Computed values

Crystal  Case  Method  Remark  Result
amorphous oxide with a metal composition of In:Ga:Zn = 1:2:1  O atom (of those within 4 Å) whose 1s level changes most at an O vacancy (charge 0)  LAK ΔSCF on r²SCAN geometries  not checked against measurements; a learned potential made the glass; some sites include a lasting rearrangement of the glass  O 1s ⟨ΔE_b⟩ over 16 sites (zero at the mean O binding energy of the film without defects) -0.23 eV; O 1s core-level binding energy shift relative to the O average in the defect-free film (minimum over 16 sites) -1.15 eV; ΔBE(O 1s) relative to the O mean in the defect-free film (max of 16 sites) 0.66 eV; dispersion (1 s.d.) of oxygen 1s core-level shifts among 16 sites 0.61 eV; mean O 1s binding-energy shift of the 4 sites coordinated by 2 Ga and 1 Zn, referenced to the mean for O in the defect-free film 0.10 eV; O 1s ⟨ΔE_b⟩ over the 4 sites with bonds to 1 In, 1 Ga and 1 Zn (zero at the mean O binding energy of the film without defects) -0.80 eV
SiO2-covered Si(110)  O atom (bonded to 2 Si at 1.64 to 1.65 Å with an angle of 128°; 3.3 Å from the defect's centre; 0.9 Å into the amorphous SiO2 from the interface) at a Si dangling bond (backed by three Si, a centre of the Pb family) (charge +1; 1.1 Å into the Si from the interface) in a stack  HSE06 ΔSCF  atoms' shifts narrowly missed their lab check; one small model of the interface  defect-induced shift in the O 1s binding energy of the same atom 0.47 eV
Al2O3 on (110) In0.5Ga0.5As  O atom (bonded to 4 Al at 1.82 to 2.03 Å; 2.8 Å into the amorphous Al2O3 from the interface) in a stack  r²SCAN ΔSCF on HSE06 geometries  atoms' shifts narrowly missed their lab check; one small model of the interface; the alloy is an ordered stand-in  E_B − ⟨E_B⟩ for O 1s (average taken inside the amorphous Al2O3) 0.00 eV
orthorhombic Hf0.5Zr0.5O2 slab between the (111) surfaces of two TiN electrodes, with a further 5.6 O atoms per square nanometre  O atom (bonded to 1 Hf at 2.03 Å and 3 Ti at 2.12 to 2.15 Å; 3.1 Å from the defect's centre; 1.2 Å outside the electrode's outer plane that the polarization points towards) at Al on Hf's site (3.1 Å into the orthorhombic Hf0.5Zr0.5O2 from the electrode's outer plane that the polarization points towards) in a stack  LAK ΔSCF on r²SCAN geometries  atoms' shifts narrowly missed their lab check; one small model of the interface; the oxide has a head-to-head domain wall  defect-induced shift in the O 1s binding energy of the same atom -0.51 eV
c-In2O3  W_In-O_i associate, charge +3, on the In site with 6 O at 2.13 to 2.23 Å, atom: O with 1 O at 1.47 Å, 1 W at 2.02 Å and 1 In at 2.23 Å, part of the defect  r²SCAN ΔSCF  such values missed their lab check  ΔE_B(O 1s) relative to the perfect crystal 3.90 eV; initial-state contribution to the O 1s core-level shift relative to the perfect crystal 3.71 eV; core-hole screening component of the oxygen 1s XPS chemical shift vs. the defect-free crystal 0.19 eV
monoclinic HfO2(001)/amorphous SiO2 stack  O atom (bonded to 1 Si at 1.57 Å and 1 Hf at 1.94 Å with an angle of 162°; 2.8 Å from the defect's centre; 0.7 Å into the amorphous SiO2 from the interface) at an O vacancy (charge 0; 1.8 Å into the monoclinic HfO2 from the interface) in a stack  r²SCAN ΔSCF on HSE06 geometries  atoms' shifts narrowly missed their lab check; one small model of the interface  defect-induced shift in the O 1s binding energy of the same atom -0.07 eV
bare NiSi(010), in the setting Pnma, whose b is the shortest axis  O atom (bonded to C, and to Si of the surface) of intact adsorbed CF3COOH, coverage 0.89 per nm²  RPBE ΔSCF on r²SCAN+rVV10 geometries  not checked against measurements; the thin slab distorts; the surface is metastable, as it has a lower form; at best metastable, as a reacted form is lower  ΔE_B(O 1s) relative to C-bonded O in CF3COOH gas with the surface's pre-adsorption work function added -2.90 eV
a-Al2O3 on monolayer WSe2  O atom (bonded to 3 Al at 1.72 to 1.81 Å; 5.5 Å into the amorphous Al2O3 from the interface) in a stack  PBEsol ΔSCF on HSE06+D3(BJ) geometries  atoms' shifts narrowly missed their lab check; one small model of the interface  E_B − ⟨E_B⟩ for O 1s (average taken inside the amorphous Al2O3) -0.50 eV; initial-state contribution to the O 1s core-level shift relative to the mean line inside the amorphous Al2O3 -0.65 eV; O 1s binding-energy shift due to final-state effects (reference: average line inside the amorphous Al2O3 film) 0.15 eV